{"formula": "platinum palladium cobalt silicide PtPd2CoSi4", "sg": "Pm", "xc": "DFT-PBEsol", "length of lattice vector a [Å]": 5.442, "lattice parameter b [Å]": 3.423, "unit-cell parameter c [Å]": 5.930, "ρ_calc [g/cc]": 8.706, "avg. NN distance rNN [Å]": 2.353, "interaxial angle β in the conventional cell [°]": 90.47}
{"formula": "lanthanum yttrium scandium oxide LaYSc2O6", "sg": "P4/mmm", "xc": "DFT-r2SCAN", "calculated lowest direct bandgap [eV]": 3.064}
{"formula": "lead magnesium selenide PbMgSe2", "sg": "P3m1", "xc": "DFT-PBEsol", "formation energy from the elements [eV/atom]": -0.7}
{"formula": "Hf-Co-Cu compound Hf4CoCu", "sg": "C2/m", "case": "uniaxial [010] strain of +1.5%", "xc": "MACE-MPA-0 (machine-learned potential)", "atomic volume [A^3/atom]": 18}
{"formula": "ordered WS1.75Se0.25", "sg": "Pm", "case": "uniaxial [010] strain of +0.5%", "xc": "PBE0@PBE", "calculated VBM–CBM gap [eV]": 2.0}
{"formula": "TiSi2C3", "sg": "P63mc", "xc": "HSE03", "calculated VBM–CBM gap [eV]": 1.7}
{"formula": "zirconium molybdenum oxide ZrMoO5", "sg": "I4mm", "xc": "DFT-PBEsol", "remark": "doubtful", "conduction-band effective mass [mₑ]": 0.42}
{"formula": "Sr-Ru-Fe-Sn compound SrRu2FeSn6", "sg": "Cmcm", "xc": "DFT-PBE", "net spin moment [μB/atom]": 0.1}